We ran r2SCAN+rVV10 on a C atom (in C6H6N; bonded to H and 2 C; one of 5 alike) of the adsorbed product of the step OH* + aniline → NHPh* + H2O on surface-hydroxylated anatase TiO2(001) (4.7 OH_t/nm²) (at a coverage of 0.78/nm²) (remark: the real surface's full reconstruction is left out; the product may have lower forms) and found that its C–H bond length is 1.08 angstrom, its shortest C–C bond length is 1.39 angstrom, its largest bond length d(C–C) is 1.41 angstrom and its vertical distance above the highest heavy atom of the adsorbate-free surface is 2.4 angstrom.
We ran scalar-relativistic r2SCAN on an isolated pair of neutral H and Ni atoms (lowest electronic state found, the interaction energy over the bare nuclei's repulsion) (remark: not checked against measurements) and found that its screening function of the repulsive pair potential at 0.25 Å is 0.246, its screening function of the repulsive pair potential at 0.3 Å is 0.190, its screening function of the repulsive pair potential at 0.35 Å is 0.147, its screening function of the repulsive pair potential at 0.4 Å is 0.115, its screening function of the repulsive pair potential at 0.45 Å is 0.0899 and its screening function of the repulsive pair potential at 0.5 Å is 0.0711.